adsorbed Al(C₂H₅)₃ on Al₃Sc(111) (mixed Al/Sc termination, I precoverage 5.2 nm⁻²), A = 1.16 nm²
functional: optB88-vdW//rev-vdW-DF2
remark: the same calculation in rev-vdW-DF2 missed its lab check on clean surfaces; it binds differently on the clean surface
change in adsorption energy from the clean surface (positive if weaker): 0.56 eV

Mn at the coincidence-site interface formed by Ru(0001) and low (α) quartz SiO₂(0001) with O termination, one solute per 0.82 nm² of interface, lattice-matched at 13:4 surface cells with a 13.9° twist, mismatch strain of -0.9% and -0.9% taken up by SiO₂
functional: DFT (PBEsol)
remark: not checked against measurements; an idealized interface, with no sites tried inside the SiO2
segregation energy from a substitutional site in bulk Ru (negative if bound) (most stable site): -0.95 eV

amorphous Ga-Zn oxide (Ga:Zn = 1:5), O atom (neighbours Ga at 1.88 Å (which has 4 O), Zn at 1.94 Å (4 O), Zn at 2.05 Å (4 O), Zn at 2.27 Å (4 O); 2.79 Å from the defect) at an O vacancy (charge +2; the missing O was bonded to 4 Zn; nearest metals Zn at 2.1 Å, Zn at 2.6 Å, Zn at 2.7 Å, Zn at 2.8 Å and Zn at 3.4 Å)
functional: LAK ΔSCF on r²SCAN geometries
remark: not checked against measurements; a learned potential made the glass; without the cell's charged background, about 0.2 eV higher per unit of positive charge
core-level O 1s binding-energy shift (relative to its element's mean in the defect-free film): 0.22 eV

dissociation step *CH₂C → *CH₂ + *C on the (110) facet of CoSi₂ terminated by both Co and Si
functional: harmonic transition-state theory on rev-vdW-DF2
remark: this method missed its lab check on barriers
log10 of the forward rate constant in s⁻¹ (200 °C): -2.7
log10 of the forward rate constant in s⁻¹ (300 °C): 0.1
log10 of the forward rate constant in s⁻¹ (400 °C): 2.0
log10 of the backward rate constant in s⁻¹ (300 °C, per site at unit coverages): 1.1

β-Si3N4(0001) with 6.0 NH2 and 6.0 NH per nm², band of the Si-N stretch of NH2 bonded to Si (mixed with the motion of the slab's own bonds; 4 modes per cell) at the reacting site before the step N-H* + Hf(MeCp)2Me(OMe) → N-Hf(MeCp)2(OMe)* + CH4, 1.5 nm² cell
functional: r²SCAN+rVV10
remark: such values missed their lab check in r2SCAN+rVV10
harmonic wavenumber of the band's lowest mode: 833 cm-1
harmonic wavenumber of the band's highest mode: 847 cm-1
harmonic wavenumber (as seen by a field normal to the surface): 847 cm-1
harmonic wavenumber (as seen by a field parallel to the surface): 834 cm-1

β-Ga2O3 (C2/m), Al on Ga's site next to a vacancy of O, on the O site with 3 Ga neighbours at a mean 1.91 Å and the Ga site with 6 O neighbours at a mean 2.00 Å, net spin 0 μB at charge +2 and 1 μB at charge +1, in a metastable form at charge +2
functional: r²SCAN + one-dimensional multiphonon theory with HSE06 coupling
remark: one charge is never the lowest (negative U); the pair isn't bound at some charges; one vibration describes it poorly; the host also self-traps holes; the repulsion is overstated; such values missed their lab check badly, and real capture can be far faster
direct multiphonon capture cross-section at 300 K (hole capture at charge +1): 1.5e-22 cm²

W/o-ZrO₂/W stack in short circuit ((001)-oriented Pca2_1 film, (110)-oriented metal), 8 cation planes thick, bcc W strained to fit the film, abrupt single-domain model, polarization counted from cubic fluorite, with 1/2 O added and 1/2 H added for each outermost cation at its top interface
functional: TASK on r²SCAN+rVV10 geometries
remark: not checked against measurements; such voltages were far off in lab checks, mostly with the wrong sign
built-in voltage (top electron barrier minus bottom, at zero displacement field): -0.34 V

germanium (110), monolayer hydrogen-terminated (one H per top Ge atom), after 6.6 H per nm² are replaced by chlorine, removal of one surface atom as GeCl2(g), cell area 1.36 nm²
functional: HSE06//r²SCAN+rVV10
remark: not checked against measurements; an upper bound
removal energy (at the easiest site found, with any ligands taken from the surface): 2.19 eV

4H-SiC, Cl(C)–N(C) pair, 4H polytype, charge -1, spin 1/2, on the hexagonal site of C and the hexagonal site of C, about C1 symmetry, nucleus: Cl with 2 Si at 2.14 to 2.43 Å, part of the defect, 2.43 Å from the atom with the most spin
functional: DD-PBE0 on HSE06 geometries
remark: the isotropic part lacks core polarization
isotropic ³⁵Cl hyperfine coupling a: 40.1 MHz
axial ³⁵Cl hyperfine coupling b (A∥ = a + 2b): 3.02 MHz

bare W(110), surface W atom (bonded to 10 W, and to 2 Cl of the adsorbate; 0.1 Å above the adsorbate-free surface's top heavy atom) beside the adsorbed product of the step WCl4* → WCl3* + Cl* (earlier: WCl5 dissociates at its bond to Cl), coverage 0.88 per nm²
functional: r²SCAN on r²SCAN+rVV10 geometries
remark: the product may have lower forms
Bader charge of W (ground state): 0.24 e
Bader charge of W (with the core hole, counting its charge): -0.29 e

bare rutile TiO2(110), ordered monolayer of the carboxylic acid C19H38O2 (R-COOH → RCOO* + H*, R = octadecyl, H* on a surface anion), 2.61 molecules per nm², 1 per cell
functional: rev-vdW-DF2
remark: this kind of calculation missed its lab check; sensitive to the slab's thickness; such tilts were far too large
tilt of the tails from the surface normal: 63 degrees

GaN:Zn,Zr (16.7 and 16.7 cat%, respectively), layered hexagonal structure with the layers fixed flat, +2% biaxial strain relative to the wurtzite phase's (0001) plane, one Ga₃₂Zn₈Zr₈N₄₈ SQS cell
functional: HSE06 on r²SCAN+rVV10 geometries
remark: not checked against measurements
energy relative to the wurtzite film: 284.8 meV per formula unit

amorphous InGaZnO₄ with 6.9 OH/nm², band of the bend of OH bonded to Ga and In (the lower in wavenumber of 2 such; one mode per cell) at the reacting site before the step O-ZrCl3* + H2O → O-ZrCl2(OH)* + HCl (earlier: ZrCl4 binds at O-H and loses Cl as HCl), simulation cell of 1.2 nm²
functional: r²SCAN+rVV10
remark: not checked against measurements; one small patch, and a learned potential made the glass; other bonds also changed, which the equation doesn't show; less sure, as it couples to atoms that were held
infrared intensity (per cell, field normal to the surface): 1.0 km/mol

bare Ni(111) substrate, ordered monolayer of the carboxylic acid C7HF5O2 (R-COOH → RCOO* + ½ H2, R = pentafluorophenyl), areal density 2.75 nm⁻², 1-molecule supercell
functional: optB88-vdW on rev-vdW-DF2 geometries
remark: not checked against measurements; noisy by about 0.05 eV
work function of the uncoated surface: 5.38 eV

Ti substituting for Si at the coincidence interface of tetragonal WSi2(110) with Ti-terminated TiN(111), one solute per 0.71 nm² of interface, lattice-matched at 4:9 surface cells with a 0.2° twist, mismatch strain of 1.2% and 0.4% taken up by TiN
functional: RPBE
remark: the same calculation in r2SCAN missed its lab check; an idealized interface, with no sites tried inside the TiN; the conductor would break within itself first
Rice-Wang change in the work of separation per solute atom (negative if embrittling) (solute on the TiN fracture surface): 1.62 eV

hafnon (HfSiO₄), Y(Hf) defect, charge 0, spin 1/2, about C1 symmetry, nucleus: O with 1 Si at 1.60 Å, 1 Hf at 2.14 Å and 1 Y at 2.36 Å, 2.45 Å from the atom with the most spin
functional: r²SCAN on HSE06 geometries
remark: the defect's images may have set the spin's place; in a test radical the isotropic part was over 25% off the all-electron value
isotropic ¹⁷O hyperfine coupling a: -8.09 MHz
axial ¹⁷O hyperfine coupling b (A∥ = a + 2b): -14.8 MHz

α-Al2O3 (R-3c), Cd on Al's site, charge 0, spin 1/2, about C1 symmetry, nucleus: O with 3 Al at 1.81 to 1.92 Å and 1 Cd at 2.05 Å, 2.81 Å from the atom with the most spin
functional: r²SCAN on HSE06 geometries
remark: in a test radical the isotropic part was over 25% off the all-electron value
isotropic ¹⁷O hyperfine coupling a: -7.76 MHz
axial ¹⁷O hyperfine coupling b (A∥ = a + 2b): -10.7 MHz

SiH2I2 adsorbed on Si-terminated Mo5Si3(110)
functional: detailed balance with unit sticking on optB88-vdW//rev-vdW-DF2
remark: the same calculation in rev-vdW-DF2 missed its lab check on binding energies; some starts fell apart, so it may be short-lived
log10 of the desorption rate constant in s⁻¹ (200 °C): -2.9
log10 of the desorption rate constant in s⁻¹ (300 °C): 0.6
log10 of the desorption rate constant in s⁻¹ (400 °C): 3.0

GaF₃(011̄2) (5-fold-coordinated site), reaction Ga* + 3 F* + 2 Hdmae(g) → Ga vacancy + GaF(dmae)2(g) + 2 HF(g) (dmae = 2-dimethylaminoethoxide) at a top Ga atom (originally bonded to 5 F), cell area 2.01 nm²
functional: HSE06-D3(BJ)//r²SCAN+rVV10
remark: r2SCAN+rVV10 missed its lab check on which materials etch
overall reaction energy per atom removed: 2.95 eV

Ir(C₂H₄)₂(acac) on Ir(100), acac: acetylacetonate
functional: optB88-vdW//rev-vdW-DF2
remark: the same calculation in rev-vdW-DF2 missed its lab check
adsorption energy (negative if bound): -3.46 eV
formation energy (against Ir(s), CH4(g), H2O(g) and H2(g)): 6.78 eV

BCl₃_ads on rhodium (100)
functional: rev-vdW-DF2
remark: this method missed its lab check on binding energies
harmonic free energy of adsorption at 10 Pa (200 °C): -0.39 eV
harmonic free energy of adsorption at 10 Pa (300 °C): -0.14 eV
harmonic free energy of adsorption at 10 Pa (400 °C): 0.10 eV

Al(CH₃CH(CH₃)O)(CH₃)(NH₂) + NH₃ → Al(CH₃CH(CH₃)O)(NH₂)₂ + CH₄ (gas phase)
functional: ωB97M-V//ωB97X-D3(BJ)
reaction enthalpy at 298 K: -82.4 kJ/mol
Gibbs energy of reaction at 100 °C and 1 bar: -78.5 kJ/mol
Gibbs energy of reaction at 200 °C and 1 bar: -77.9 kJ/mol
Gibbs energy of reaction at 300 °C and 1 bar: -77.3 kJ/mol
Gibbs energy of reaction at 400 °C and 1 bar: -76.8 kJ/mol

HfO₂ in the polar orthorhombic Pca2_1 structure with Y replacing 12.5% and Ge replacing 6.25% of the cations, charge-balanced by vacancies on 3.12% of the O sites, σ = 0, Hf₂₆Y₄Ge₂O₆₂ SQS (one configuration), monodomain, direction 1 = longest axis, direction 3 = +P defined from the fluorite structure
functional: DFT (LDA)
remark: not checked against measurements; functionals disagree widely
piezoelectric constant e33: -1.62 C/m²

transition state for the abstraction channel leading to VOCl₂ + CH₃Cl in the gas-phase reaction of VOCl₃ with CH₃, on the doublet surface
functional: ωB97X-D3(BJ)
magnitude of the imaginary frequency: 507 cm-1
V-C distance (additional bond between the two reactants): 3.96 Å
V-C Mayer bond order (additional bond between the two reactants): 0.14
total Hirshfeld charge on the first reactant's atoms: -0.09 e
net spin population on the first reactant's atoms: 0.26